Relaxed structures from a DFT study of an ordered monolayer of the sulfonic acid C12H26O3S (R-SO3H → RSO3* + H*, R = dodecyl, H* on a surface anion) on bare RuO2(110)

They can include metastable forms, forms that only their symmetry keeps from distorting, and reference structures, such as a clean host or a free molecule. Many lattices were held, and may come from another functional. Learned potentials proposed many of the starting structures, and made any amorphous part.

A slab (24 C, 52 H, 30 O, 12 Ru and 2 S atoms), relaxed in rev-vdW-DF2 with the first 12 atoms held:
120
Lattice="5.1393 -3.4846 0 3.544 5.2269 0 0 0 48" pbc="T T F"
O 2.57 -1.742 1
O 0 0 1
Ru 3.855 -2.614 2.229
O 4.937 -1.017 2.229
Ru 1.285 -0.871 2.229
O 2.367 0.725 2.229
Ru 4.342 0.871 2.229
O 6.316 1.017 2.229
Ru 1.772 2.613 2.229
O 3.747 2.759 2.229
O 2.57 -1.742 3.457
O 0 0 3.457
O 6.905 -0.876 4.147
O 4.34 0.864 4.147
O 4.538 -1.605 5.395
Ru 5.624 -0.004 5.382
O 1.966 0.135 5.397
O 6.708 1.596 5.391
Ru 3.053 1.736 5.378
Ru 8.678 1.737 5.403
O 4.14 3.339 5.392
Ru 6.11 3.478 5.403
O 4.329 0.88 6.627
O 1.784 2.604 6.627
O 8.675 1.734 7.344
O 6.108 3.477 7.344
O 4.922 -1.045 8.5
O 6.322 1.027 8.534
Ru 1.285 -0.867 8.565
Ru 6.889 -0.866 8.558
O 2.378 0.742 8.607
Ru 4.356 0.847 8.558
Ru 7.394 2.61 8.576
O 3.729 2.729 8.626
O 2.55 -1.729 9.793
O 3.555 5.212 9.794
O 6.626 -0.792 10.616
O 4.516 0.579 10.61
H 5.787 3.374 10.747
H 3.546 4.858 10.742
S 5.817 0.277 11.349
O 6.59 1.476 11.593
O 4.443 3.816 11.814
H 4.946 -1.469 12.651
C 5.323 -0.46 12.889
O 2.392 0.192 12.906
S 1.261 -0.718 13.097
H 4.467 0.162 13.2
H 2.107 2.311 13.532
H 6.21 2.73 13.721
O 3.636 5.15 13.705
C 6.473 -0.477 13.893
H 6.934 0.519 13.953
H 4.511 2.483 14.247
C 5.341 3.209 14.203
H 5.474 -1.876 15.22
C 6.009 -0.913 15.288
H 2.914 -0.675 15.471
C 5.685 3.769 15.579
H 5.293 -0.171 15.694
H 2.775 1.705 15.807
H 4.793 4.261 16.008
H 7.085 2.202 16.096
C 2.058 2.429 16.243
H 2.596 3.394 16.309
C 6.188 2.684 16.53
H 5.42 1.892 16.622
H 1.163 0.985 17.588
C 1.68 1.964 17.651
H 3.742 -1.207 17.828
C 2.971 -1.997 17.917
H 6.086 -0.815 18.089
H 3.619 1.142 18.147
H 5.617 3.725 18.338
H 7.899 1.664 18.466
C 2.884 1.845 18.587
H 3.396 2.826 18.645
C 6.999 2.155 18.886
H 6.229 1.364 18.969
H 2.036 0.392 19.951
C 2.528 1.383 20.001
H 4.542 -1.736 20.193
C 3.778 -2.533 20.277
H 1.779 2.075 20.433
H 4.483 0.606 20.514
H 6.42 3.18 20.7
H 3.576 4.619 20.819
C 3.734 1.302 20.939
H 4.228 2.293 20.982
C 7.816 1.621 21.244
H 7.05 0.826 21.332
H 2.882 -0.133 22.317
C 3.376 0.858 22.358
H 5.366 -2.264 22.535
C 4.603 -3.061 22.631
H 2.626 1.556 22.779
H 5.327 0.08 22.891
H 7.248 2.655 23.057
H 4.4 4.087 23.166
C 4.577 0.784 23.303
H 5.074 1.772 23.342
C 3.513 4.587 23.604
H 2.744 3.799 23.719
H 3.704 -0.637 24.676
C 4.203 0.35 24.721
H 1.105 0.711 24.843
C 0.336 -0.074 24.974
H 3.452 1.054 25.126
H 6.156 -0.432 25.301
H 4.594 -3.05 25.414
H 5.251 3.57 25.492
C 5.397 0.277 25.672
H 5.884 1.261 25.774
C 4.399 4.103 25.954
H 3.617 3.339 26.123
H 5.095 -0.056 26.678
H 2.085 0.225 27.146
C 1.289 -0.524 27.291
H 0.445 -0.017 27.787
H 5.216 3.934 27.98

A slab (24 C, 52 H, 30 O, 12 Ru and 2 S atoms), relaxed in rev-vdW-DF2 with the first 12 atoms held:
120
Lattice="5.1393 -3.4846 0 3.544 5.2269 0 0 0 48" pbc="T T F"
O 2.57 -1.742 1
O 0 0 1
Ru 3.855 -2.614 2.229
O 4.937 -1.017 2.229
Ru 1.285 -0.871 2.229
O 2.367 0.725 2.229
Ru 4.342 0.871 2.229
O 6.316 1.017 2.229
Ru 1.772 2.613 2.229
O 3.747 2.759 2.229
O 2.57 -1.742 3.457
O 0 0 3.457
O 6.906 -0.871 4.145
O 4.342 0.867 4.143
O 4.539 -1.603 5.401
Ru 5.626 0 5.378
O 1.97 0.139 5.39
O 6.712 1.6 5.392
Ru 3.054 1.742 5.371
O 4.142 3.341 5.381
Ru 6.112 3.483 5.401
Ru 3.544 5.224 5.404
O 4.324 0.884 6.616
O 1.786 2.606 6.623
O 6.092 3.473 7.328
O 3.55 5.194 7.358
O 4.905 -1.039 8.479
Ru 4.327 0.843 8.535
O 6.293 1.025 8.532
Ru 6.868 -0.87 8.552
O 2.36 0.733 8.613
Ru 7.398 2.594 8.575
O 3.71 2.712 8.643
Ru 4.81 4.329 8.609
O 5.145 -3.47 9.728
O 2.601 -1.745 9.88
O 6.545 -0.747 10.631
O 4.449 0.62 10.626
H 5.977 2.957 10.708
H 0.584 0.081 11.162
S 5.737 0.304 11.351
O 6.49 1.513 11.664
O 1.191 0.1 12
O 3.686 3.11 12.387
H 4.576 -1.298 12.592
C 5.275 -0.495 12.878
S 4.46 4.158 13.012
H 6.23 -0.944 13.203
O 2.191 -1.412 13.607
H 3.695 0.806 13.552
H 7.693 1.811 13.778
C 4.665 0.441 13.925
H 5.308 1.326 14.063
C 3.487 4.968 14.266
H 0.528 0.628 14.56
H 3.963 -1.261 15.051
H 2.675 3.162 15.135
C 4.472 -0.307 15.253
C 3.244 4.053 15.457
H 5.461 -0.554 15.689
H 2.684 0.766 15.821
H 4.215 3.688 15.84
H 6.661 1.662 16.182
C 3.638 0.453 16.291
C 7.634 1.299 16.569
H 4.153 1.386 16.591
H 4.658 -3.024 16.859
H 2.793 -1.309 17.21
H 6.872 -0.497 17.499
C 3.332 -0.396 17.53
C 7.407 0.425 17.797
H 4.285 -0.749 17.974
H 1.552 0.66 18.177
H 3.247 3.577 18.196
H 5.654 1.484 18.489
C 2.511 0.312 18.612
C 6.622 1.131 18.899
H 3.043 1.225 18.942
H 7.167 2.041 19.215
H 5.224 3.746 19.499
H 5.831 -0.674 19.786
C 2.22 -0.572 19.829
C 6.361 0.242 20.112
H 3.179 -0.93 20.255
H 7.329 -0.101 20.53
H 0.448 0.472 20.511
H 4.592 1.286 20.783
C 1.412 0.121 20.929
C 5.554 0.935 21.206
H 1.948 1.031 21.261
H 6.09 1.846 21.535
H 4.148 3.541 21.807
H 4.735 -0.863 22.091
C 4.684 4.451 22.139
C 5.278 0.045 22.417
H 2.105 -1.129 22.554
H 6.24 -0.311 22.836
H 8.052 1.999 22.844
H 3.518 1.106 23.086
C 0.336 -0.099 23.252
C 4.48 0.754 23.509
H 0.87 0.808 23.595
H 5.024 1.666 23.819
H 3.077 3.31 24.096
H 3.659 -1.025 24.43
C 3.617 4.208 24.445
C 4.203 -0.111 24.738
H 4.586 3.843 24.837
H 5.165 -0.461 25.165
H 6.988 1.744 25.218
H 2.453 0.979 25.391
C 7.968 1.384 25.575
C 3.403 0.612 25.824
H 4.964 -2.975 25.987
H 3.959 1.513 26.144
H 7.785 0.679 26.403
H 2.531 -1.163 26.751
C 3.109 -0.269 27.038
H 4.042 -0.617 27.51
H 2.529 0.273 27.802

A slab (24 C, 52 H, 30 O, 12 Ru and 2 S atoms), relaxed in rev-vdW-DF2 with the first 12 atoms held:
120
Lattice="5.1393 -3.4846 0 3.544 5.2269 0 0 0 48" pbc="T T F"
O 2.57 -1.742 1
O 0 0 1
Ru 3.855 -2.614 2.229
O 4.937 -1.017 2.229
Ru 1.285 -0.871 2.229
O 2.367 0.725 2.229
Ru 4.342 0.871 2.229
O 6.316 1.017 2.229
Ru 1.772 2.613 2.229
O 3.747 2.759 2.229
O 2.57 -1.742 3.457
O 0 0 3.457
O 6.916 -0.859 4.143
O 4.352 0.88 4.142
Ru 2.576 -1.733 5.403
O 4.548 -1.594 5.383
Ru 0.009 0.009 5.406
Ru 5.632 0.006 5.374
O 1.979 0.149 5.374
O 6.719 1.61 5.408
Ru 3.062 1.751 5.367
O 4.151 3.352 5.399
O 4.328 0.884 6.61
O 1.789 2.605 6.619
O 2.596 -1.687 7.33
O 0.053 0.038 7.359
Ru 6.923 -0.804 8.546
Ru 4.388 0.92 8.524
O 6.347 1.081 8.453
Ru 3.894 -2.58 8.582
O 4.949 -0.974 8.555
Ru 1.324 -0.815 8.612
O 3.765 2.786 8.589
O 2.423 0.802 8.655
O 3.535 5.21 9.732
O 2.596 -1.745 9.889
O 6.752 -0.468 10.634
O 4.679 0.931 10.601
H 3.003 -1.308 10.682
H 3.567 4.613 11.219
S 5.456 -0.139 11.327
O 4.648 -1.317 11.607
O 2.157 0.383 11.929
O 3.731 4.15 12.129
H 6.387 1.581 12.636
S 1.421 -0.435 12.865
C 5.924 0.612 12.881
H 6.7 -0.066 13.274
H 4.056 1.536 13.405
H 5.031 -2.304 13.604
O 5.653 3.716 13.55
H 4.15 -0.185 13.82
C 4.722 0.757 13.812
C 0.696 0.625 14.11
H 1.51 1.33 14.354
H 8.101 0.93 15.111
C 5.116 1.108 15.25
H 5.694 2.048 15.263
C 0.223 -0.1 15.362
H 5.772 0.315 15.662
H 3.222 2.035 15.718
H 1.055 -0.692 15.783
H 3.998 -2.022 15.978
H 3.299 0.309 16.12
C 3.881 1.252 16.145
C 4.866 -2.57 16.392
H 5.656 -1.813 16.559
H 7.25 1.27 17.586
C 4.197 1.614 17.596
H 4.734 2.582 17.622
C 8.033 2.038 17.735
H 4.896 0.864 18.018
H 2.243 2.427 18.052
H 3.772 4.991 18.155
H 3.118 -1.623 18.31
H 2.435 0.721 18.485
C 2.956 1.699 18.487
C 4 -2.144 18.734
H 4.78 -1.367 18.856
C 3.268 2.104 19.928
H 3.774 3.089 19.927
H 6.416 1.724 19.981
C 7.183 2.513 20.102
H 6.44 -0.609 20.398
H 3.996 1.388 20.359
H 8.071 2.013 20.538
H 2.24 -1.155 20.63
C 2.038 2.173 20.834
H 1.542 1.183 20.857
C 3.127 -1.653 21.072
H 3.893 -0.862 21.186
H 2.858 3.602 22.233
H 5.542 2.227 22.33
C 2.366 2.61 22.261
C 6.305 3.021 22.447
H 3.112 1.913 22.692
H 5.541 -0.112 22.758
H 7.193 2.529 22.891
H 1.354 -0.647 22.957
H 5.801 -1.799 23.225
C 6.29 -0.806 23.186
C 2.238 -1.141 23.408
H 3.002 -0.348 23.526
C 6.64 -0.358 24.605
H 7.121 0.637 24.561
H 4.64 2.742 24.653
C 5.405 3.532 24.78
H 2.26 2.438 25.022
H 4.669 0.395 25.159
H 6.284 3.033 25.232
H 0.47 -0.121 25.274
C 5.433 -0.303 25.54
H 4.96 -1.294 25.636
C 1.331 -0.634 25.743
H 2.105 0.143 25.891
H 5.716 0.035 26.55
H 3.662 3.263 26.977
C 4.458 4.018 27.096
H 5.31 3.526 27.595
H 4.08 4.801 27.773

A slab (24 C, 52 H, 42 O, 18 Ru and 2 S atoms), relaxed in rev-vdW-DF2 with the first 18 atoms held:
138
Lattice="-1.5952 8.7116 0 -6.1137 -3.4846 0 0 0 48" pbc="T T F"
O 0 0 1
O -2.569 1.742 1
O -5.139 3.484 1
O -6.316 -1.017 2.229
Ru -4.341 -0.871 2.229
O -2.367 -0.726 2.229
Ru -1.285 0.871 2.229
O -4.937 1.017 2.229
Ru -3.854 2.613 2.229
O -2.772 4.21 2.229
Ru -6.424 4.356 2.229
Ru -0.797 4.356 2.229
O -5.341 5.952 2.229
Ru -3.367 6.098 2.229
O -1.393 6.244 2.229
O 0 0 3.457
O -2.569 1.742 3.457
O -5.139 3.484 3.457
O -4.345 -0.88 4.142
O -0.804 4.352 4.144
O -3.373 6.09 4.142
O -1.976 -0.15 5.378
Ru -5.629 -0.006 5.368
O -4.544 1.595 5.384
Ru -2.575 1.733 5.4
O -0.602 1.878 5.394
O -7.115 3.34 5.39
Ru -5.143 3.48 5.402
O -3.171 3.618 5.399
Ru -2.091 5.224 5.374
O -5.745 5.362 5.4
Ru -4.652 6.961 5.374
Ru -1.603 8.704 5.404
O -4.33 -0.886 6.612
O -0.805 4.362 6.604
O -3.373 6.102 6.633
O -2.595 1.705 7.326
O -1.623 8.671 7.34
O -5.146 3.482 7.353
O -6.346 -1.06 8.488
Ru -4.382 -0.882 8.529
Ru -6.898 0.835 8.516
O -4.938 1.005 8.514
O -2.744 4.18 8.55
O -2.393 -0.764 8.639
Ru -1.312 0.84 8.576
Ru -3.866 2.614 8.6
Ru -6.429 4.321 8.61
O -5.364 5.957 8.595
Ru -3.387 6.058 8.575
O -1.42 6.195 8.61
O -5.146 3.461 9.685
O -6.103 -3.467 9.862
O -2.584 1.739 9.923
O -4.596 -0.681 10.614
O -6.741 0.656 10.588
H -2.974 1.177 10.633
O -3.403 5.738 10.595
H -2.058 8.3 10.663
S -5.589 0.159 11.417
O -1.497 -0.805 11.717
H -0.34 1.552 11.922
S -3.18 6.437 11.922
H -5.484 6.359 12.046
O -4.893 1.207 12.129
C -6.286 -1.04 12.545
H -2.262 3.009 12.599
H -4.817 3.998 12.705
O -2.078 5.861 12.652
C -4.706 6.169 12.799
H -5.455 -1.249 13.237
C -1.438 2.825 13.31
H -7.024 4.84 13.442
H -3.136 -1.732 13.549
C -4.86 4.804 13.459
H -1.787 0.722 13.648
H -1.287 3.76 13.874
C -1.775 1.652 14.246
H -3.917 1.932 14.235
H -4.031 4.641 14.17
C -6.209 4.775 14.187
H -6.367 2.638 14.432
H -6.293 5.68 14.824
H -2.477 7.2 14.941
H -0.959 1.531 14.985
C -3.113 1.774 14.975
H -3.332 -0.369 15.142
C -6.446 3.545 15.058
H -5.579 0.63 15.643
H -3.109 2.662 15.635
C -1.707 7.076 15.725
C -3.425 0.52 15.799
H -5.655 3.474 15.829
H -1.942 4.938 15.931
C -4.814 0.517 16.436
H -4.192 5.948 16.367
H -1.775 7.98 16.363
H -5.017 -1.634 16.611
H -2.654 0.385 16.583
C -2.037 5.843 16.562
H -4.922 1.409 17.084
H -1.158 2.85 17.117
C -3.437 5.887 17.176
C -5.112 -0.739 17.258
H -1.286 5.73 17.368
H -3.643 3.757 17.49
H -3.548 6.822 17.76
C -6.499 -0.729 17.905
H -5.903 4.814 17.896
H -4.34 -0.856 18.042
H -0.574 0.613 18.133
C -3.749 4.691 18.075
H -6.601 0.18 18.53
H -2.837 1.644 18.614
C -5.144 4.736 18.699
C -0.678 1.521 18.758
H -2.991 4.63 18.879
H -5.345 2.598 18.972
H -5.247 5.659 19.302
C -2.067 1.532 19.401
H -1.491 7.132 19.368
H -6.023 -2.053 19.549
H -2.269 -0.614 19.577
C -5.458 3.522 19.574
H -2.166 2.426 20.048
H -4.547 0.393 20.088
C -2.371 0.277 20.224
C -6.861 3.556 20.181
H -4.707 3.446 20.383
H -0.994 4.887 20.446
H -6.969 4.473 20.791
C -3.762 0.294 20.856
H -1.605 0.164 21.014
C -1.072 5.816 21.036
H -3.962 -0.629 21.424
H -2.094 5.867 21.445
H -3.873 1.145 21.549
H -6.488 2.24 21.885

A slab (24 C, 52 H, 42 O, 18 Ru and 2 S atoms), relaxed in rev-vdW-DF2 with the first 18 atoms held:
138
Lattice="7.7089 -5.2269 0 3.544 5.2269 0 0 0 48" pbc="T T F"
O 5.139 -3.485 1
O 2.57 -1.742 1
O 0 0 1
Ru 6.424 -4.356 2.229
O 7.507 -2.76 2.229
Ru 3.855 -2.614 2.229
O 4.937 -1.017 2.229
Ru 1.285 -0.871 2.229
Ru 6.911 -0.871 2.229
O 8.886 -0.725 2.229
O 2.367 0.725 2.229
Ru 4.342 0.871 2.229
O 6.316 1.017 2.229
Ru 1.772 2.613 2.229
O 3.747 2.759 2.229
O 5.139 -3.485 3.457
O 2.57 -1.742 3.457
O 0 0 3.457
O 9.48 -2.612 4.142
O 6.914 -0.872 4.139
O 4.345 0.871 4.14
Ru 5.138 -3.482 5.413
O 7.107 -3.341 5.399
Ru 2.575 -1.743 5.404
Ru 8.193 -1.738 5.372
O 4.545 -1.6 5.387
O 9.28 -0.137 5.394
Ru 0.001 0.001 5.404
Ru 5.633 -0.002 5.369
O 1.975 0.14 5.393
O 6.713 1.6 5.384
Ru 3.061 1.742 5.365
O 4.148 3.343 5.39
O 9.478 -2.603 6.598
O 6.904 -0.861 6.632
O 4.363 0.857 6.607
O 2.584 -1.753 7.335
O 11.242 -0.002 7.352
O 8.669 1.744 7.356
O 7.525 -2.759 8.545
O 2.373 0.705 8.478
Ru 4.329 0.884 8.52
Ru 1.793 2.591 8.509
O 3.757 2.767 8.504
O 4.943 -1.009 8.621
Ru 1.277 -0.86 8.596
Ru 6.919 -0.882 8.572
O 8.893 -0.755 8.569
Ru 9.987 0.856 8.61
O 6.309 0.999 8.629
Ru 7.384 2.612 8.598
O 3.551 5.212 9.707
O 2.556 -1.728 9.93
O 8.668 1.732 9.876
O 7.194 -1.029 10.578
O 4.109 1.103 10.584
O 1.904 2.346 10.57
H 5.292 -2.939 10.691
H 2.962 -1.199 10.658
S 2.955 1.654 11.409
H 3.798 3.804 11.643
O 5.075 -1.502 11.727
H 6.181 1.198 11.76
S 6.485 -1.121 11.925
O 2.398 0.619 12.249
H 7.765 0.71 12.42
C 3.661 2.983 12.366
C 6.675 0.558 12.509
H 4.651 2.634 12.691
O 7.223 -1.994 12.814
H 9.429 -1.777 13.228
H 10.806 0.298 13.265
C 2.776 3.402 13.541
H 6.565 2.963 13.567
C 6.209 0.844 13.932
H 5.105 0.818 13.988
C 3.236 4.767 14.06
H 0.782 -0.478 14.254
H 2.837 2.637 14.337
C 6.755 2.215 14.362
H 7.859 2.153 14.43
H 6.579 0.059 14.615
H 6.977 -3.126 14.964
H 2.978 -0.407 15.182
H 9.128 0.014 15.151
C 10.222 -0.006 15.328
H 5.082 2.784 15.617
C 6.188 2.742 15.678
C 7.159 -3.852 15.778
H 8.26 -3.882 15.907
C 3.186 -1.096 16.025
H 4.29 -1.146 16.111
H 10.384 -0.747 16.137
H 6.419 2.035 16.498
H 6.812 -1.248 16.627
H 2.882 1.569 16.806
H 5.421 -3.316 16.962
C 6.524 -3.343 17.07
H 1.498 -0.485 17.236
C 2.603 -0.516 17.313
C 7.034 -1.953 17.453
H 8.139 -1.98 17.531
C 3.127 0.882 17.641
H 4.234 0.856 17.697
H 6.73 -4.053 17.895
H 2.828 -1.197 18.157
H 6.748 0.678 18.248
H 2.794 3.537 18.415
H 5.346 -1.373 18.681
C 6.451 -1.401 18.753
H 1.46 1.458 18.896
C 2.567 1.453 18.944
C 6.976 -0.006 19.089
H 8.081 -0.037 19.156
C 3.07 2.863 19.25
H 4.177 2.859 19.28
H 6.683 -2.095 19.586
H 2.83 0.777 19.782
H 6.704 2.646 19.822
H 10.428 0.292 20.007
H 5.301 0.614 20.314
C 6.407 0.583 20.38
H 9.132 -1.792 20.537
C 2.531 3.44 20.56
C 6.937 1.986 20.679
H 8.04 1.953 20.74
H 0.591 -0.363 20.831
C 10.738 -0.368 20.839
H 6.642 -0.09 21.228
H 2.819 2.777 21.399
H 5.268 2.663 21.91
C 6.367 2.592 21.96
H 3.217 -1.622 22.14
H 9.129 0.22 22.192
C 10.231 0.204 22.162
H 7.042 -3.993 22.321
H 6.619 1.974 22.837
H 10.576 -0.405 23.014

A slab (24 C, 52 H, 42 O, 18 Ru and 2 S atoms), relaxed in rev-vdW-DF2 with the first 18 atoms held:
138
Lattice="-1.5952 8.7116 0 -6.1137 -3.4846 0 0 0 48" pbc="T T F"
O 0 0 1
O -2.569 1.742 1
O -5.139 3.484 1
O -6.316 -1.017 2.229
Ru -4.341 -0.871 2.229
O -2.367 -0.726 2.229
Ru -1.285 0.871 2.229
O -4.937 1.017 2.229
Ru -3.854 2.613 2.229
O -2.772 4.21 2.229
Ru -6.424 4.356 2.229
Ru -0.797 4.356 2.229
O -5.341 5.952 2.229
Ru -3.367 6.098 2.229
O -1.393 6.244 2.229
O 0 0 3.457
O -2.569 1.742 3.457
O -5.139 3.484 3.457
O -4.349 -0.884 4.147
O -0.809 4.34 4.145
O -3.379 6.086 4.142
O -1.975 -0.154 5.373
Ru -5.632 -0.009 5.376
O -4.551 1.593 5.376
Ru -2.578 1.729 5.396
O -0.605 1.869 5.408
O -7.119 3.33 5.367
Ru -5.149 3.475 5.403
O -3.179 3.616 5.407
Ru -2.094 5.22 5.373
O -5.744 5.359 5.4
Ru -4.657 6.959 5.379
Ru -1.601 8.697 5.4
O -4.328 -0.888 6.625
O -0.812 4.365 6.607
O -3.369 6.104 6.633
O -2.615 1.669 7.334
O -5.177 3.443 7.337
O -1.632 8.635 7.331
O -6.354 -1.077 8.45
O -4.981 0.977 8.543
O -2.788 4.157 8.521
Ru -0.821 4.291 8.52
Ru -4.401 -0.911 8.55
Ru -1.336 0.808 8.583
Ru -3.869 2.555 8.586
Ru -6.46 4.3 8.588
O -5.391 5.915 8.57
Ru -3.406 6.029 8.57
O -1.429 6.179 8.646
O -2.417 -0.809 8.673
O -2.588 1.707 9.672
O -0.016 0.007 9.867
O -5.127 3.456 9.907
H -4.645 4.129 10.457
O -4.683 -0.764 10.623
O -6.827 0.569 10.57
O -3.539 5.606 10.62
H -2.063 8.23 10.643
S -5.702 0.038 11.43
O -3.047 7.751 11.717
H -0.583 1.448 11.778
S -3.212 6.305 11.948
H -5.515 6.355 12.136
O -5.071 1.054 12.231
C -6.454 -1.211 12.463
H -2.402 2.901 12.616
O -2.13 5.655 12.643
H -4.876 3.935 12.781
C -4.729 6.115 12.867
H -5.626 -1.526 13.117
C -1.558 2.678 13.29
H -7.086 4.802 13.46
C -4.924 4.753 13.524
H -1.968 0.584 13.603
H -4.696 6.921 13.621
H -1.352 3.593 13.869
C -1.909 1.503 14.216
H -4.112 4.576 14.249
C -6.288 4.727 14.223
H -4.039 1.84 14.253
H -6.457 2.589 14.439
H -1.081 1.344 14.934
H -6.381 5.628 14.864
H -2.574 7.135 14.927
C -3.226 1.662 14.976
C -6.543 3.487 15.074
H -3.476 -0.475 15.156
H -5.706 0.547 15.645
H -3.182 2.55 15.636
C -1.814 7.011 15.721
C -3.555 0.418 15.808
H -5.766 3.406 15.858
H -2.059 4.873 15.917
C -4.945 0.433 16.442
H -4.304 5.895 16.369
H -1.896 7.914 16.36
H -5.152 -1.715 16.624
H -2.787 0.278 16.594
C -2.148 5.776 16.553
H -5.049 1.329 17.085
H -1.296 2.76 17.108
C -3.544 5.827 17.174
C -5.252 -0.818 17.267
H -1.395 5.657 17.355
H -3.758 3.697 17.485
H -3.649 6.761 17.76
C -0.53 2.676 17.903
H -6.013 4.763 17.892
H -4.486 -0.932 18.058
H -0.711 0.534 18.142
C -3.86 4.631 18.072
H -6.755 0.104 18.522
H -2.979 1.559 18.616
C -5.254 4.681 18.695
C -0.821 1.445 18.763
H -3.101 4.566 18.875
H -5.455 2.544 18.969
H -5.353 5.605 19.299
H -1.605 7.069 19.344
C -2.209 1.452 19.404
H -6.165 -2.121 19.555
H -2.398 -0.695 19.584
C -5.575 3.468 19.569
H -2.312 2.347 20.049
H -4.684 0.298 20.087
C -2.507 0.198 20.23
C -6.982 3.503 20.164
H -4.83 3.394 20.385
H -1.106 4.835 20.447
H -7.099 4.423 20.765
C -3.901 0.206 20.858
H -1.743 0.091 21.022
C -1.196 5.769 21.027
H -4.096 -0.718 21.425
H -2.223 5.818 21.423
H -4.02 1.057 21.549
H -6.621 2.205 21.884

A slab (12 C, 26 H, 27 O, 12 Ru and 1 S atoms), relaxed in rev-vdW-DF2 with the first 12 atoms held:
78
Lattice="0.9744 6.9692 0 -5.1393 3.4846 0 0 0 48" pbc="T T F"
O 0 0 1
O -2.569 1.742 1
Ru -1.285 0.871 2.229
O -0.202 2.467 2.229
Ru -3.854 2.613 2.229
O -2.772 4.21 2.229
Ru -0.797 4.356 2.229
Ru -3.367 6.098 2.229
O -1.393 6.244 2.229
O -3.962 7.986 2.229
O 0 0 3.457
O -2.569 1.742 3.457
O -0.785 4.368 4.144
O -3.361 6.114 4.144
Ru -2.561 1.756 5.401
O -0.59 1.894 5.373
Ru -5.131 3.497 5.395
O -3.162 3.638 5.372
Ru -2.076 5.237 5.37
O -0.989 6.841 5.404
Ru -4.646 6.978 5.377
O -3.559 8.583 5.404
O -0.819 4.356 6.616
O -3.348 6.095 6.62
O -2.528 1.803 7.349
O -5.107 3.536 7.326
Ru -0.749 4.39 8.538
Ru -3.357 6.151 8.542
O -3.928 8.037 8.45
Ru -1.269 0.896 8.598
O -0.176 2.503 8.569
Ru -3.82 2.67 8.599
O -1.38 6.26 8.591
O -2.729 4.281 8.676
O -2.555 1.772 9.675
O -5.129 3.503 9.967
H 0.54 6.279 10.499
O -0.29 4.549 10.615
O -3.571 6.311 10.64
H -1.175 2.12 11.261
S -4.555 7.103 11.465
C -0.64 2.518 12.137
H -0.788 7.036 12.432
O -3.891 7.845 12.506
H -1.327 3.216 12.649
H -4.543 4.275 12.594
C -0.187 1.405 13.071
C -0.454 7.521 13.371
H -1.787 5.185 13.587
H -1.292 8.183 13.661
H 0.236 1.827 13.999
H 0.601 5.817 14.185
C -0.263 6.453 14.442
C -1.511 5.581 14.585
H -2.916 3.171 14.764
H -2.368 6.212 14.894
H -0.506 3.782 15.235
H -0.029 6.929 15.413
C -1.342 4.427 15.569
C -2.605 3.586 15.744
H -3.059 8.188 15.941
H -3.438 4.241 16.067
H -1.619 1.783 16.424
H -1.032 4.827 16.554
C -2.446 2.444 16.748
C -2.746 8.589 16.925
H -4.149 6.206 17.052
H -3.568 9.254 17.254
H -1.763 6.783 17.603
H -2.135 2.856 17.728
C -2.601 7.436 17.917
C -3.872 6.596 18.049
H 0.431 3.765 18.359
H -2.904 4.77 18.747
H -2.319 7.837 18.91
C -3.735 5.436 19.033
H -4.653 4.828 19.074
H -3.528 5.802 20.052

A slab (12 C, 26 H, 27 O, 12 Ru and 1 S atoms), relaxed in rev-vdW-DF2 with the first 12 atoms held:
78
Lattice="5.1393 -3.4846 0 3.544 5.2269 0 0 0 48" pbc="T T F"
O 2.57 -1.742 1
O 0 0 1
Ru 3.855 -2.614 2.229
O 4.937 -1.017 2.229
Ru 1.285 -0.871 2.229
O 2.367 0.725 2.229
Ru 4.342 0.871 2.229
O 6.316 1.017 2.229
Ru 1.772 2.613 2.229
O 3.747 2.759 2.229
O 2.57 -1.742 3.457
O 0 0 3.457
O 4.332 0.863 4.138
O 1.769 2.602 4.14
O 4.534 -1.61 5.395
Ru 5.622 -0.009 5.361
O 1.965 0.131 5.406
O 6.704 1.594 5.375
Ru 3.051 1.735 5.368
Ru 8.676 1.733 5.405
O 4.139 3.334 5.386
Ru 6.109 3.475 5.403
O 6.895 -0.863 6.606
O 4.355 0.857 6.605
O 6.101 3.446 7.34
O 8.64 1.714 7.359
O 2.351 0.685 8.473
Ru 4.309 0.856 8.516
Ru 1.768 2.573 8.526
O 3.739 2.733 8.54
O 4.927 -1.016 8.598
O 6.273 0.968 8.644
Ru 7.376 2.589 8.634
Ru 4.804 4.336 8.601
O 3.528 5.194 9.694
O 6.081 3.463 9.99
H 2.947 -1.124 10.616
O 4.019 0.916 10.626
O 1.922 2.347 10.592
S 2.904 1.561 11.427
H 4.538 3.182 11.894
H 7.674 1.054 11.954
O 2.242 0.567 12.245
C 3.678 2.796 12.464
C 2.708 3.916 12.848
H 4.664 -2.023 13.023
H 6.869 0.01 13.141
H 4.045 2.229 13.336
H 0.838 -0.419 13.904
C 4.357 -2.502 13.974
H 6.793 2.733 13.983
C 3.282 4.771 13.987
H 4.886 0.257 14.224
H 3.053 4.297 14.959
C 4.493 -0.217 15.145
H 3.39 -0.126 15.082
H 5.995 -1.77 15.173
C 4.889 -1.693 15.156
H 5.106 2.512 15.495
H 4.541 -2.156 16.101
H 3.561 2.147 16.277
H 6.105 0.42 16.442
C 5.004 0.537 16.374
C 4.658 2.024 16.382
H 1.709 -0.515 16.735
H 4.594 0.062 17.286
C 5.133 2.751 17.641
C 4.815 4.246 17.639
H 3.719 4.387 17.551
H 6.227 2.61 17.749
H 1.904 1.735 17.969
H 4.675 2.277 18.532
H 5.508 -2.06 18.807
C 1.774 -0.244 18.881
C 1.457 1.251 18.853
H 2.867 -0.391 18.971
H 1.84 1.767 19.748
H 1.33 -0.703 19.783
